DFT results

According to WC, NiAs-type chromium arsenide has a magnetic moment of 1.14 Bohr magnetons per atom. In experiments on CrAs (zincblende, F-43m), the saturation moment per atom is 1.5 μB (film, 300 K, epitaxial on GaAs(001), field in plane, SQUID magnetometry). At the DFT (PBEsol) level, Pt₄SiGe₃ (space group Pm) ((001) biaxial strain, ε = +3%) shows a DOS near EF (about ±0.2 eV) of 0.255 states/eV per atom, a strain energy per atom of 19.47 meV/atom and an average in-plane stress (tensile positive) of 6.324 GPa. At the MACE-MPA-0 (machine-learned potential) level, MnFeNi (space group I4mm) shows a volume of 11.4 Å^3/atom. At the PET-OMAD-S (machine-learned potential) level, La₂Y₂Si₃ (space group P-6m2) shows a C44 of 14.54 GPa. At the DFT (PBE) level, NiGa2O4 (space group R3m) (+2.25% uniaxial strain along [0001], other dimensions held) shows a magnetic moment of 0.00 Bohr magnetons per atom. At the DFT (PBEsol) level, tantalum nitride (space group Fm-3m) (with the lattice vectors of VN) shows an average nearest-neighbour interatomic distance of 2.044 Å and an average of the 6 shortest interatomic distances from the Ta site of 2.044 Å. According to DFT (PBEsol), a sheet of TaMoTe4 (+3% biaxial strain in its plane) has a work function Φ of 5.12 eV. At the PBE+D3(BJ) level, SnHfS₂Se₂ (space group P3m1) (with the lattice vectors of SnPtS₂Se₂) shows an average nearest-neighbour interatomic distance of 2.592 Å and an average of the 6 shortest interatomic distances from the Hf site of 2.597 Å.